Simulation summary

Within transition-state theory on rev-vdW-DF2//r²SCAN+rVV10, tetrakis(dimethylamido)hafnium adsorbed on a full inhibitor layer of butylamine (bound by BuNH2 + OH* → C4H10N* + H2O; 4.2 per nm²) on amorphous HfO2 with 6.7×10¹⁴ OH/cm² (1.19 nm² slab cell, gas phase at 10 Pa) (remark: not checked against measurements; one patch of a glass that a learned potential made; with estimated vibrations) is found to have a log₁₀ of the equilibrium fractional surface coverage of the undissociated molecule at 250 °C, reactions excluded of -9.9. Within harmonic transition-state theory on rev-vdW-DF2, the reaction Al(CH3)2(Cp)* → Al(CH3)2* + (Cp)* on Al-terminated θ-CuAl2(001) (remark: this method missed its lab check on barriers; DFT didn't follow the whole path) is found to have a base-10 logarithm of the forward reaction rate constant in s⁻¹ at 200 °C of 11.1, a base-10 logarithm of the forward reaction rate constant in s⁻¹ at 300 °C of 11.4, a base-10 logarithm of the forward reaction rate constant in s⁻¹ at 400 °C of 11.6, a base-10 logarithm of the per-site reverse rate constant in s⁻¹ at 300 °C and unit coverages of 7.5 and a log10 of the fraction of gas-phase collisions with the surface that lead to reaction at 300 °C of -0.2. Within ωB97M-V//ωB97X-D3(BJ), gaseous TaBr (name: tantalum monobromide) is found to have a Ta 5d weight in the excess-electron MO of the relaxed anion of 92 %, a Br 4p weight in the excess-electron MO of the relaxed anion of 4 % and a √⟨r²⟩ of the excess-electron orbital at the anion's equilibrium structure of 1.5 angstrom. Within r²SCAN+rVV10, a bilayer of α-In2Se3 (fourfold side up) on α-In2Se3 (fourfold side down) in AbBcA BaCcB stacking (under a vertical pressure of 4 GPa, sites lettered from the bottom, anions in capitals) (remark: not checked against measurements; a layer's own planes slip at some shifts, so it may keep its form only by symmetry) is found to have a valence-band maximum (VBM) energy referenced to the upper vacuum level, at a fraction 0.42 of the path from Γ to K of -4.964 eV, a fraction of the VBM probability density in layer 1 from the bottom of 51 %, a fraction of the VBM probability density in layer 2 from the bottom of 49 %, a CBM energy at the Γ point referenced to the top-surface vacuum level of -4.233 eV, a layer-projected weight of the conduction band minimum (CBM) on layer 1 from the bottom of 48 % and a layer-projected weight of the conduction band minimum (CBM) on layer 2 from the bottom of 52 %. the gas-phase ion-pair formation e⁻ + c-C2H4O → C2H3O⁺ (SMILES [CH]1CO1) + H⁻ + e⁻ (parent molecule: ethylene oxide) was studied in ωB97M-V//ωB97X-D3(BJ) (remark: not checked against measurements), where its Eth (thermochemical, 0 K) equals 11.14 eV. The reaction AsH3(g) → AsH2* + H* (dissociative adsorption; AsH2 goes to the Ga atom and H to the P atom) at two bonded surface atoms (bare Ga and bare P) on clean GaP(110) surface (simulation box cross-sectional area: 1.25 nm2) was studied in r²SCAN+rVV10 (remark: charges from the smooth valence density), where its total Bader charge of the atoms that came from the gas (at the transition state) equals -0.04 e and its total Bader charge of the atoms that came from the gas (with the products adsorbed) equals -0.62 e. Within transition-state theory on r²SCAN+rVV10, the reaction O-HfCl(OH)2* + H2O → O-Hf(OH)3* + HCl (co-reactant's ligand exchange; following O-H* + HfCl4 → O-HfCl3* + HCl and then O-HfCl3* + H2O → O-HfCl2(OH)* + HCl and then O-HfCl2(OH)* + H2O → O-HfCl(OH)2* + HCl; the grafted Hf is bonded to one O and one OH of the surface) on α-cristobalite SiO2(101) with 4.9 single silanols per nm² (1.63 nm² cell) (remark: this method missed its lab check on barriers; the products lie above the transition state; the saddle may be that of another motion) is found to have a decadic logarithm of the rate per available site in 1/s, from the gas phase over the barrier, at 1 Torr and 100 °C of 2.2, a decadic logarithm of the rate per available site in 1/s, from the gas phase over the barrier, at 1 Torr and 200 °C of 2.3, a decadic logarithm of the rate per available site in 1/s, from the gas phase over the barrier, at 1 Torr and 300 °C of 2.3, a decadic logarithm of the rate per available site in 1/s, from the gas phase over the barrier, at 1 Torr and 400 °C of 2.4, a log10(k/s⁻¹) from the adsorbed state at 100 °C of 2.4 and a log10(k/s⁻¹) from the adsorbed state at 200 °C of 4.5. gaseous CoOCl (name: chlorooxocobalt) was studied in CCSD(T)//ωB97X-D3(BJ) (remark: not checked against measurements), where its vertical IP equals 11.36 eV, its EA_vert equals 2.78 eV, its adiabatic electron affinity (AEA) equals 2.80 eV and its VDE (anion) equals 2.89 eV. The reaction Si-H* + AlCl3 → Si-AlCl2* + HCl (ligand exchange on a hydrogen-ended surface) on Si(111), with one H on each top Si atom (1.15 nm² cell) was studied in r²SCAN+rVV10 (remark: its k-points omit Γ, so the gap may be too wide), where its pre-reaction HOMO level of the slab relative to E_vac equals -5.05 eV, its lowest unoccupied eigenvalue of the slab prior to the step (E_vac = 0) equals -3.62 eV and its E_HOMO (slab, vs. vacuum, after reaction, any gas product removed) equals -5.45 eV. Within PBE0-D3(BJ)/SMD//B3LYP-D4, the oxidation of the Ge–Ge bond in the germanium cluster model Ge(GeH3)3–GeH3 by HO2⁻ in aqueous solution (3 additional explicit water molecules, 1 M etchant, stepwise oxidation) (remark: this method missed its lab check; the change with temperature is unreliable; ωB97M-V's barriers for Ge and SiGe are far above those from measured etch rates) is found to have a log10 of the per-bond transition state theory rate in s⁻¹ at 80 °C in 1 M etchant of -4.3. The reaction H* + H* → H2(g) (recombinative desorption) with one atom from each of two neighbouring top atoms that aren't dimerised (GeH-H and GeH-H) on biaxially strained H-covered Ge(001)-(2×1), ε = +1.5% (slab model with a 2.64 nm² lateral cell) was studied in rev-vdW-DF2//r²SCAN+rVV10 (remark: not checked against measurements), where its reaction energy with products at infinite separation equals -0.11 eV, its energy of reaction to the adsorbed products (desorption not included) equals -0.13 eV and its ΔE_des of the gaseous product equals 0.02 eV. Within r²SCAN, Mo in Im-3m (in tension along [100], other stresses relaxed) is found to have a σ_true (tension, ε = 15%) of 30.6 GPa. the Si vacancy on Si-terminated fluorite CoSi2(111) (unreconstructed surface, lowest-energy termination) was studied in GGA-PBEsol (remark: the same calculation in r2SCAN missed its lab check on pure metals' adatoms; this ideal face wouldn't be stable in equilibrium), where its migration energy barrier equals 1.11 eV and its activation energy Q for diffusion, formation plus migration, at exact stoichiometry and 300 °C equals 2.58 eV. aqueous Si–N bond cleavage in Si(NH2)2F-N(SiH3)2 (Si3N4 cluster model) by H2O with the assistance of H3PO4 (associative attack at 1 molar etchant, with 3 more water molecules included explicitly) was studied in ωB97M-V/C-PCM//B3LYP-D4 (remark: this method missed its lab check; the change with temperature is unreliable; ωB97M-V's Si-N barriers are far below those from measured etch rates), where its log10 of the per-bond transition state theory rate in s⁻¹ at 80 °C in 1 M etchant equals 5.9 and its log10 of the per-bond transition state theory rate in s⁻¹ at 160 °C in 1 M etchant equals 5.2. Within DD-PBE0 + transition-state theory with r²SCAN prefactors, H_i in a-In-Ga-O (In:Ga = 1:2) (180-atom supercell, sample 8) (remark: a learned potential made the glass; the activation energy is too high, to judge by measurements) is found to have a log₁₀ Dq (cm² s⁻¹), q = +1, at 100 °C of -23.9, a log₁₀ Dq (cm² s⁻¹), q = +1, at 200 °C of -19.0, a log₁₀ Dq (cm² s⁻¹), q = +1, at 300 °C of -15.8 and a log₁₀ Dq (cm² s⁻¹), q = +1, at 400 °C of -13.6. Within HSE06 on r²SCAN geometries, a Ga atom (bonded to 4 O; 2.75 Å from the defect) at interstitial H (charge -1; as H on metal; nearest metals Zn at 1.7 Å, In at 1.9 Å, Zn at 2.6 Å, Ga at 2.8 Å and Ga at 3.0 Å) in amorphous InGaZnO4 quenched at 270 K/ps (remark: such values missed their lab check; a learned potential made the glass; usually not the lowest form at this charge) is found to have a ⁷¹Ga C_Q of 14.2 MHz.